Mn2WSi (Fm-3m)
functional: PET-OMAD-S (machine-learned potential)
vL (polycrystal): 6.159 km s⁻¹
isotropic aggregate VS: 3.218 km s⁻¹
θD from the mean sound velocity: 470.7 K

OsSrK2O6 (Fm-3m)
functional: MACE-MPA-0 (machine-learned potential)
vL (polycrystal): 4.907 km s⁻¹
isotropic aggregate VS: 2.448 km s⁻¹
θD from the mean sound velocity: 321.9 K

Sn4O (Pm-3m)
functional: MACE-MPA-0 (machine-learned potential)
vL (polycrystal): 3.424 km s⁻¹
isotropic aggregate VS: 1.280 km s⁻¹
θD from the mean sound velocity: 151.9 K

Mo3CrV6 (Amm2)
functional: PBEsol
vL (polycrystal): 6.068 km s⁻¹
isotropic aggregate VS: 2.495 km s⁻¹
θD from the mean sound velocity: 354.1 K

MgTaCu4 (F-43m)
functional: EAM (force field)
vL (polycrystal): 4.161 km s⁻¹
isotropic aggregate VS: 2.087 km s⁻¹
θD from the mean sound velocity: 285.9 K

Cu4PdZr (F-43m)
functional: PET-OMat-S (machine-learned potential)
vL (polycrystal): 4.801 km s⁻¹
isotropic aggregate VS: 2.409 km s⁻¹
θD from the mean sound velocity: 335.6 K

Cd6S2Te3Se (Cm)
functional: r2SCAN
vL (polycrystal): 3.509 km s⁻¹
isotropic aggregate VS: 1.662 km s⁻¹
θD from the mean sound velocity: 177.8 K

In3Al2GaSb6 (P31m)
functional: PBEsol
vL (polycrystal): 3.887 km s⁻¹
isotropic aggregate VS: 2.143 km s⁻¹
θD from the mean sound velocity: 224.7 K

HgMgS2 (P3m1)
functional: PBEsol
vL (polycrystal): 4.003 km s⁻¹
isotropic aggregate VS: 1.795 km s⁻¹
θD from the mean sound velocity: 209.0 K

Sn2Ge2Te5Se3 (P1)
functional: r2SCAN
remark: doubtful: it relaxed to a cell whose proportions differ from the given one's by over 8%
vL (polycrystal): 2.480 km s⁻¹
isotropic aggregate VS: 1.309 km s⁻¹
θD from the mean sound velocity: 133.8 K

RuW2Ta (F-43m)
functional: PET-OMAD-S (machine-learned potential)
vL (polycrystal): 4.913 km s⁻¹
isotropic aggregate VS: 2.498 km s⁻¹
θD from the mean sound velocity: 333.7 K

AlGa3InP5 (Cm)
functional: PET-OMat-S (machine-learned potential)
vL (polycrystal): 5.837 km s⁻¹
isotropic aggregate VS: 3.365 km s⁻¹
θD from the mean sound velocity: 397.7 K

Cs2Rb2MgCd3P4 (Fmm2)
functional: PBEsol
vL (polycrystal): 3.128 km s⁻¹
isotropic aggregate VS: 1.878 km s⁻¹
θD from the mean sound velocity: 204.5 K

WNbGe2Si2 (C2/m)
functional: PBEsol
vL (polycrystal): 6.583 km s⁻¹
isotropic aggregate VS: 4.102 km s⁻¹
θD from the mean sound velocity: 550.1 K

InB3AsPSb2 (P1)
functional: PBEsol
vL (polycrystal): 5.694 km s⁻¹
isotropic aggregate VS: 3.391 km s⁻¹
θD from the mean sound velocity: 425.9 K

KRbCl2 (Fm-3m)
functional: PET-MAD-S 1.6 (machine-learned potential)
vL (polycrystal): 3.395 km s⁻¹
isotropic aggregate VS: 1.800 km s⁻¹
θD from the mean sound velocity: 195.8 K
measured: K0.5Rb0.5Cl (alloy, rock salt, Fm-3m): longitudinal speed of sound 3.393 km/s (300 K, Hill average from single-crystal constants, resonance), transverse speed of sound 1.851 km/s (300 K, Hill average from single-crystal constants, resonance), Debye temperature 191 K (300 K, from elastic constants, Hill average from single-crystal constants, resonance)

Na2Li4AcScP4 (C2/m)
functional: HSEsol
vL (polycrystal): 5.518 km s⁻¹
isotropic aggregate VS: 3.451 km s⁻¹
θD from the mean sound velocity: 432.8 K

MgCdSi2As4 (I-4)
functional: PBEsol
vL (polycrystal): 4.909 km s⁻¹
isotropic aggregate VS: 2.611 km s⁻¹
θD from the mean sound velocity: 302.9 K

RhCuAs (F-43m)
functional: PET-OMat-S (machine-learned potential)
vL (polycrystal): 4.194 km s⁻¹
isotropic aggregate VS: 1.243 km s⁻¹
θD from the mean sound velocity: 168.8 K

Ge4S7O (P1)
functional: PBEsol
vL (polycrystal): 3.533 km s⁻¹
isotropic aggregate VS: 2.190 km s⁻¹
θD from the mean sound velocity: 254.9 K

BiSb3O6 (Pc)
functional: PBEsol
vL (polycrystal): 3.056 km s⁻¹
isotropic aggregate VS: 1.936 km s⁻¹
θD from the mean sound velocity: 247.8 K

SnSrBa (F-43m)
functional: PET-OMat-S (machine-learned potential)
vL (polycrystal): 3.015 km s⁻¹
isotropic aggregate VS: 1.668 km s⁻¹
θD from the mean sound velocity: 153.6 K

W3MoC4 (Cm)
functional: HSE06
vL (polycrystal): 5.132 km s⁻¹
isotropic aggregate VS: 2.776 km s⁻¹
θD from the mean sound velocity: 413.4 K

LiYPdSn (F-43m)
functional: PET-OMat-S (machine-learned potential)
vL (polycrystal): 4.473 km s⁻¹
isotropic aggregate VS: 2.502 km s⁻¹
θD from the mean sound velocity: 309.6 K

Mg3HgTe3Se (Pm)
functional: PBEsol
vL (polycrystal): 3.417 km s⁻¹
isotropic aggregate VS: 1.627 km s⁻¹
θD from the mean sound velocity: 171.8 K

Zn6Ti3Si2Ge (C2/m)
functional: PBEsol
vL (polycrystal): 5.972 km s⁻¹
isotropic aggregate VS: 3.506 km s⁻¹
θD from the mean sound velocity: 480.1 K

TaNbRu3 (Cmcm)
functional: PBEsol
vL (polycrystal): 5.310 km s⁻¹
isotropic aggregate VS: 2.452 km s⁻¹
θD from the mean sound velocity: 331.0 K

TiK2TeO6 (Fm-3m)
functional: MACE-MPA-0 (machine-learned potential)
vL (polycrystal): 7.728 km s⁻¹
isotropic aggregate VS: 4.650 km s⁻¹
θD from the mean sound velocity: 661.7 K

Ni8N (Fm-3m)
functional: MACE-MPA-0 (machine-learned potential)
vL (polycrystal): 6.232 km s⁻¹
isotropic aggregate VS: 3.131 km s⁻¹
θD from the mean sound velocity: 479.5 K

CdBe3Te4 (Cm)
functional: PBEsol
vL (polycrystal): 4.103 km s⁻¹
isotropic aggregate VS: 2.283 km s⁻¹
θD from the mean sound velocity: 259.1 K

InCoIrSc (F-43m)
functional: PET-OMat-S (machine-learned potential)
vL (polycrystal): 4.735 km s⁻¹
isotropic aggregate VS: 2.444 km s⁻¹
θD from the mean sound velocity: 322.4 K

rock-salt lithium bromide (Fm-3m)
functional: PBEsol
vL (polycrystal): 3.868 km s⁻¹
isotropic aggregate VS: 2.291 km s⁻¹
θD from the mean sound velocity: 279.3 K
measured: longitudinal speed of sound 3.613 km/s (rock salt, 300 K, Hill average of single-crystal elastic constants, ultrasonic pulse), transverse speed of sound 2.072 km/s (NaCl structure, polycrystal, derived from elastic constants and density, VRH average), Debye temperature 246.8 K (NaCl structure, from elastic constants, zero pressure)